Simulation summary

Cu3Au-type Pt3Sn, (111) surface, 6.9 Å slab | r2SCAN | density of states within about 0.2 eV of the Fermi level 0.821 states/eV per atom
CoPd3 intermetallic in P4/mmm, No. 123, (110) surface, 3.8 Å slab | HSE12s | density of states within about 0.2 eV of the Fermi level 0.318 states/eV per atom | largest spin moment on one atom 2.725 μB
PdNi3In6 in P3m1, (11-20) surface, 6.6 Å film | HSE06 (remark: doubtful) | density of states within about 0.2 eV of the Fermi level 0.355 states/eV per atom
CaMgAu2 intermetallic in R-3m, No. 166, (10-10) surface, 9.4 Å slab | r2SCAN+SOC | density of states within about 0.2 eV of the Fermi level 0.404 states/eV per atom